According to binary-encounter-Bethe (BEB) theory on G0W0 levels//ωB97X-D3(BJ), gaseous BaI2 (name: barium diiodide) (remark: not checked against measurements; too low, as an outer core shell is left out) has an electron impact energy at maximum σ_ion of 45 eV.
According to binary-encounter-Bethe (BEB) theory on G0W0 levels//ωB97X-D3(BJ), gaseous SeH(vinyl) (name: hydrido(vinyl)selenium) (remark: not checked against measurements) has an electron impact energy at maximum σ_ion of 64 eV.
According to binary-encounter-Bethe (BEB) theory on G0W0 levels//ωB97X-D3(BJ), gaseous SiFBr2I (name: dibromofluoroiodosilane) (remark: not checked against measurements) has an electron impact energy at maximum σ_ion of 64 eV.
According to binary-encounter-Bethe (BEB) theory on G0W0 levels//ωB97X-D3(BJ), gaseous Se(vinyl)Cl (name: chloro(vinyl)selenium) (remark: not checked against measurements) has an electron impact energy at maximum σ_ion of 66 eV.
According to binary-encounter-Bethe (BEB) theory on G0W0 levels//ωB97X-D3(BJ), gaseous InMe(NH3) (name: ammine(methyl)indium) (remark: not checked against measurements) has an electron impact energy at maximum σ_ion of 68 eV.
At the binary-encounter-Bethe (BEB) theory on G0W0 levels//ωB97X-D3(BJ) level, gaseous InCl(NH2)2 (name: diamidochloroindium) (remark: not checked against measurements) shows an electron impact energy at maximum σ_ion of 76 eV.
At the binary-encounter-Bethe (BEB) theory on G0W0 levels//ωB97X-D3(BJ) level, gaseous Se(SH)2 (name: bis(sulfanyl)selenium) (remark: not checked against measurements) shows an electron impact energy at maximum σ_ion of 58 eV.
According to binary-encounter-Bethe (BEB) theory on G0W0 levels//ωB97X-D3(BJ), gaseous SnMe4 (name: tetramethyltin) (remark: not checked against measurements) has an electron impact energy at maximum σ_ion of 66 eV.
At the binary-encounter-Bethe (BEB) theory on G0W0 levels//ωB97X-D3(BJ) level, gaseous PCl2(NiPr2) (name: dichloro(diisopropylamino)phosphine) (remark: not checked against measurements) shows an electron impact energy at maximum σ_ion of 71 eV.
At the binary-encounter-Bethe (BEB) theory on G0W0 levels//ωB97X-D3(BJ) level, gaseous AlMe2(OiPr) (name: isopropoxodimethylaluminium (DMAI)) (remark: not checked against measurements) shows an electron impact energy at maximum σ_ion of 72 eV.
At the binary-encounter-Bethe (BEB) theory on G0W0 levels//ωB97X-D3(BJ) level, gaseous [GaF3]2 (name: gallium trifluoride dimer) (remark: not checked against measurements) shows an electron impact energy at maximum σ_ion of 126 eV.
At the binary-encounter-Bethe (BEB) theory on G0W0 levels//ωB97X-D3(BJ) level, gaseous InCl3(NMe3) (name: trichloro(trimethylamine)indium) (remark: not checked against measurements) shows an electron impact energy at maximum σ_ion of 74 eV.